With PET-MAD-S 1.6 (machine-learned potential), we obtain for tungsten molybdenum nitride (WMoN) (R3m) a formation energy of -0.32 eV/atom. With PBE, we obtain for intermetallic LaNiPt$_4$ (Cmmm) a formation energy of -0.69 eV/atom. With rVV10, we obtain for Mn$_2$SbPSe$_6$ (R3) a formation energy of -0.21 eV/atom. Calculations on Nb2W2S5Te2Se (Pm) with r2SCAN+D3(BJ) yield a formation energy of -0.85 eV/atom. With PBEsol, we obtain for zinc blende GaAs (F-43m) a formation energy of -0.31 eV/atom. Experimentally, it has a formation enthalpy of -71 kJ/mol (298 K). Calculations on a two-dimensional (2D) nanosheet of SnSi$_2$C$_3$ (Imm2) (1 layer) with LDA yield a formation energy of 0.64 eV/atom. With WC, we obtain for a two-dimensional (2D) nanosheet of litharge (PbO) (1 layer) (remark: doubtful: it includes the strain energy of another functional's geometry) a formation energy of -1.06 eV/atom. Calculations on Li6AsPO8 (Pm) with r²SCAN yield a formation energy of -2.34 eV/atom. Calculations on Cd$_3$SSe$_2$ (Cmc2$_1$) with PBE yield a formation energy of -0.62 eV/atom. With r²SCAN, we obtain for tungsten molybdenum silicide (WMo$_2$Si$_6$) (C222) (remark: doubtful: it includes the strain energy of another functional's geometry) a formation energy of -0.37 eV/atom. With PBE, we obtain for barium calcium zinc nitride (Ba$_3$CaZn$_2$N$_4$) (Amm2) a formation energy of -0.45 eV/atom. Calculations on scandium aluminum gallium nitride (Sc$_3$AlGa$_2$N$_6$) (C2/m) with PBEsol (remark: doubtful: it includes the strain energy of another functional's geometry) yield a formation energy of -1.27 eV/atom.